Task: estimate the GGA-PBEsol result for TaNbWMo (space group F-43m, cubic).
Answer: volume 16 Å³ per atom

Task: estimate the MACE-MPA-0 (machine-learned potential) result for Sr2LaTaO6 (space group C2/m, monoclinic).
Answer: softest optical mode frequency at q = 0 (negative if unstable) 41.36 cm-1